Computed values

Formula	Symmetry	System	Method	Remark	Energy of substitution [eV]
Sb2S2Te	R3m, rhombohedral	Sb-site Ge (GeSb) (next to 3 S and 3 Te), 1 in 14	PET-OMat-S (machine-learned potential)	doubtful: it includes the strain energy of another functional's geometry	-0.2
CdSiSb2	I-42d	V substituting for Si, 1 in 8	DFT-r2SCAN	doubtful	0.6
SrMoN3	P1, triclinic	N-site Se (SeN) (site 4 of 6), 1 in 18	DFT-r2SCAN	-	0.8
InAsO4	Cmcm, orthorhombic	In-site Pb (PbIn), 1 in 8	PBEsol+D3(BJ)	doubtful: it includes the strain energy of another functional's geometry	2.3